First-principles data

trigonal Sr2LaFe3O9 (P-3m1, No. 164)
functional: r²SCAN+U
2p orbital population per O atom (occupied states): 5.1
mean energy of the filled oxygen 2p states measured from the valence band edge: -2.55 eV

tetragonal Y4Pd15Sb (P4/mmm, No. 123)
functional: r²SCAN
resistivity × MFP, worst axis: 35.5 ×10⁻¹⁶ Ω m²

Sc3US6 (P21/m)
functional: r²SCAN
spacing between the uppermost valence band and the next one of like spin: 0.00 eV

tetragonal BaSr2CaPd (P4/mmm, No. 123)
functional: r²SCAN
volume per atom: 44 Å^3/atom

cubic YRhP (P213, No. 198)
functional: r²SCAN
volume per atom: 19 Å^3/atom

tetragonal PbSe (I4/mmm, No. 139)
functional: r²SCAN
r2SCAN band gap without spin-orbit coupling: 0.75 eV
measured: PbSe (Fm-3m): band gap 0.28 eV (300 K)

cubic MnCoNiSi (F-43m, No. 216)
functional: r²SCAN
plasma frequency: 6.05 eV
rms Fermi velocity ⟨v_F²⟩^(1/2): 6.86 ×10⁵ m/s
bulk resistivity × electron mean free path: 11.9 ×10⁻¹⁶ Ω m²
current spin polarization: 96 %

monoclinic Zr6CS3 (P21/c, No. 14)
functional: r²SCAN
4d orbital population per Zr atom (occupied states): 3.1
band center ε_4d − EF of occupied Zr states: -2.68 eV
2p orbital population per C atom (occupied states): 3.3
band center ε_2p − EF of occupied C states: -3.53 eV
3p orbital population per S atom (occupied states): 4.4
band center ε_3p − EF of occupied S states: -5.99 eV

Sr6Al7O16 (I-43d)
functional: r²SCAN
remark: metallic, and in good metals electrons carry most of the heat
bulk/shear modulus ratio: 2.00
compressional wave velocity: 6.99 km/s
vt: 3.83 km/s
Debye sound velocity vD: 4.27 km/s
θD: 502 K
glass limit of κ_lat: 1.3 W m-1 K-1

triclinic Ac2BiIrO8 (P-1, No. 2)
functional: HSE
theoretical min. direct gap: 2.23 eV

monoclinic NaBiCd2Cl8 (P2/m, No. 10)
functional: r²SCAN+rVV10
Bi NQCC (absolute value): 150 MHz
Bi NQR frequency ν_NQR (highest line): 24.9 MHz
principal EFG component Vzz at the Cd site: -1.94 ×10²¹ V/m²
EFG asymmetry parameter η at the Cd site: 0.25

Ag2ZnP2S6 (C2/c)
functional: r²SCAN with spin–orbit coupling
VB spin splitting: 0.00 meV
valence-band spin-splitting constant: 0.00 eV Å
spin splitting ΔCB: 0.00 meV
spin-splitting coefficient αCB: 0.00 eV Å